DFT results

Hf2Pt9Bi (P4/mmm), neutral Pt-on-Hf antisite, 24-atom cell
functional: r2SCAN
electronic density of states near the Fermi level (within about 0.4 eV): 0.562 states/eV per atom

monoclinic Sc$_{3}$Sb$_{2}$Te (C2/c)
functional: r2SCAN
unit-cell edge length a: 7.216 angstrom
unit cell dimension b: 12.51 angstrom
c-axis lattice parameter: 7.209 angstrom
crystallographic density D$_{x}$: 5.479 g/cm³
avg. NN distance r$_{NN}$: 2.914 angstrom
β angle of the conventional unit cell: 109.5 deg

trigonal Cd$_{3}$Zn$_{3}$SeTe$_{5}$ (P3m1), neutral Te-on-Zn antisite (TeZn) (next to 1 Se and 3 Te), supercell of 36 atoms
functional: PBEsol
calculated largest eigenvalue gap in the neighborhood of the Fermi level: 0.297 eV
calculated E$_{gap}$ (HOMO-LUMO): 0.297 eV

PtNiAl$_{2}$ intermetallic, (110) surface slab, thickness ≈ 8 Å, Fe substituted for the outermost Al
functional: HSEsol
remark: doubtful: the cells may be in different spin or electronic states, so their differences needn't come from the stated change
electronic density of states near the Fermi level (within about 0.2 eV): 0.236 states/eV per atom
electron spin polarization in an energy window around E$_{F}$: 20.00 %

tetragonal CaPt$_{2}$AlSi (calcium platinum aluminum silicide) (P4/nmm)
functional: PET-OMat-S (machine-learned potential)
E$_{f}$: -1.01 eV per atom

tetragonal HfCoSi (hafnium cobalt silicide) (P4/nmm), neutral Si-on-Co antisite (SiCo), supercell of 24 atoms
functional: PBEsol
electronic density of states near the Fermi level (within about 0.4 eV): 0.572 states/eV per atom

La2Ni4AgSi3 (P-4m2), neutral Ni-on-La antisite, 30-atom cell
functional: HISS
electronic density of states near the Fermi level (within about 0.4 eV): 0.393 states/eV per atom

orthorhombic ZrGeSSe$_{3}$ (Cmc2$_{1}$)
functional: r2SCAN+D3(BJ)
calculated direct band gap: 0.937 eV

rhombohedral InSbSe$_{2}$ (R-3m), P-for-Se substitution (PSe), 1 in every 14 substituted
functional: mBEEF
remark: doubtful: it includes the strain energy of another functional's geometry
energy of substitution: 0.85 eV

orthorhombic Li$_{2}$BeGe (lithium beryllium germanide) (Imm2)
functional: HSE06
V/N: 12.2 A^3/atom

rhombohedral ferric oxide (R-3c), Sb-for-Fe substitution (SbFe), 1 in every 16 substituted
functional: PBEsol
remark: doubtful: the cells may be in different spin or electronic states, so their differences needn't come from the stated change
energy of substitution: 2.32 eV

rhombohedral Ge$_{7}$Sb (R3m)
functional: r2SCAN
crystallographic density D$_{x}$: 6.362 g/cm³
avg. NN distance r$_{NN}$: 2.721 angstrom
unit-cell edge length a: 7.766 angstrom
c-axis lattice parameter: 9.449 angstrom
average nearest-neighbor distance around Sb (CN = 3): 2.736 angstrom
average nearest-neighbor distance around Ge (CN = 3): 2.722 angstrom

hexagonal CrRh$_{2}$ intermetallic (P6$_{3}$/mmc)
functional: PBEsol
unit-cell edge length a: 2.643 angstrom
c-axis lattice parameter: 12.71 angstrom
crystallographic density D$_{x}$: 11.13 g/cm³
avg. NN distance r$_{NN}$: 2.510 angstrom
smallest interatomic separation: 2.510 angstrom

orthorhombic TaW$_{3}$S$_{4}$Se$_{4}$ (Pmm2), Cl-for-Se substitution (ClSe) (next to 3 W), 1 in every 8 substituted
functional: r2SCAN+D3(BJ)
energy of substitution: 0.48 eV

TaVO5 (Pnma), Cr substituting for V, 1 in 4
functional: TM
total magnetic moment per cell: 1 Bohr magnetons
max. atomic spin moment m$_{s}$: 0.805 Bohr magnetons

SrZn2AlSi (I4mm), neutral Si vacancy, 25-atom cell
functional: r2SCAN
mean radial shift ⟨Δr⟩ of the defect's first neighbours (negative if inward): 0.108 angstrom
maximum displacement of a host atom from its unrelaxed position: 0.158 angstrom

trigonal Y$_{2}$ScN$_{3}$ (yttrium scandium nitride) (P-3m1), In-for-Y substitution (InY), 1 in every 18 substituted
functional: HSE06
unit-cell edge length a: 3.357 angstrom
c-axis lattice parameter: 8.225 angstrom
average nearest-neighbor distance at the 6-coordinate dopant site: 2.413 angstrom
relative variation of the volume per atom: -0.537 %

KMgSbBr4Cl2 (C2)
functional: PBEsol
G$_{VRH}$: 5.53 GPa
VRH Young's modulus: 14.70 GPa
frequency of the highest optical mode at Γ in the computed cell: 285.9 1/cm
enthalpy of mixing ΔH$_{mix}$ from the P312 end members KMgSbCl$_{6}$ and KMgSbBr$_{6}$: -0.116 meV atom⁻¹
Poisson's ratio (Hill): 0.330
polycrystalline P-wave velocity: 2.578 km/s

tetragonal Pt$_{5}$AgSi (platinum silver silicide) (P4/mmm), Al-for-Si substitution (AlSi), 1 in every 4 substituted
functional: PBEsol
electronic density of states near the Fermi level (within about 0.4 eV): 0.738 states/eV per atom

monoclinic SrMgCuF$_{8}$ (strontium magnesium copper fluoride) (Cm)
functional: AM05+U
max. atomic spin moment m$_{s}$: 0.812 Bohr magnetons

Ti2GeN (R-3m), (11-20) surface, 6.0 Å film
functional: HSE06
remark: doubtful: it includes the strain energy of another functional's geometry
surface formation energy: 1.86 J/m^2

AlB2-type TiB2 (P6/mmm)
functional: WC
electronic density of states near the Fermi level (within about 0.4 eV): 0.142 states/eV per atom

Mg5Zn3O8 (F222), neutral Mg vacancy (site 1 of 3), 32-atom cell
functional: HISS
remark: doubtful: a hybrid seldom loses a moment, so this one has probably kept a false state from its start
calculated largest eigenvalue gap in the neighborhood of the Fermi level: 4.088 eV
calculated E$_{gap}$ (HOMO-LUMO): 0.000 eV
total magnetic moment per cell: 0.000 Bohr magnetons
max. atomic spin moment m$_{s}$: 0.344 Bohr magnetons

LaCo2Ga5 (Immm), (100) surface, 7.9 Å film
functional: r2SCAN+rVV10
vacuum work function: 4.43 eV

triclinic HfTi$_{2}$N$_{3}$ (hafnium titanium nitride) (P-1), neutral N-site vacancy (VN) (site 2 of 4), supercell of 24 atoms
functional: HSE06
electronic density of states near the Fermi level (within about 0.4 eV): 0.313 states/eV per atom

Hf2ZrTi5N8 (R3m), Cr substituting for Ti (site 4 of 5), 6.67% Cr
functional: N12
electronic density of states near the Fermi level (within about 0.4 eV): 0.401 states/eV per atom
electron spin polarization in an energy window around E$_{F}$: -0.10 %
total magnetic moment per cell: 1.936 Bohr magnetons
max. atomic spin moment m$_{s}$: 1.872 Bohr magnetons

orthorhombic Ag$_{2}$SnS$_{2}$Se (Cmc2$_{1}$)
functional: r2SCAN
V/N: 25.6 A^3/atom

orthorhombic nickel trialuminide (Pnma), Zn-for-Ni substitution (ZnNi), 1 in every 8 substituted
functional: HISS
remark: doubtful
electronic density of states near the Fermi level (within about 0.4 eV): 0.207 states/eV per atom

rhombohedral Pd$_{3}$CuSe$_{6}$ (palladium copper selenide) (R3), Ni-for-Pd substitution (NiPd) (site 1 of 3), 1 in every 12 substituted
functional: PBEsol
electronic density of states near the Fermi level (within about 0.4 eV): 0.443 states/eV per atom

Ti2Mo2C3 (R-3m), neutral Ti vacancy, 28-atom cell, from the pure elements
functional: HSE06
remark: doubtful: it includes the strain energy of another functional's geometry
formation energy: 7.95 eV

cubic MgRh$_{4}$Se$_{8}$ (magnesium rhodium selenide) (F-43m), (001)-oriented surface, 5.2 Å thin film
functional: LDA
electronic density of states near the Fermi level (within about 0.2 eV): 0.748 states/eV per atom

L12 Ni3Fe (Pm-3m)
functional: OFR2
electronic density of states near the Fermi level (within about 0.4 eV): 0.764 states/eV per atom
electron spin polarization in an energy window around E$_{F}$: -61.79 %
max. atomic spin moment m$_{s}$: 2.978 Bohr magnetons
expt.: ordered moment = 2.97 μB (Cu3Au type, for Fe, ordered, neutron diffraction)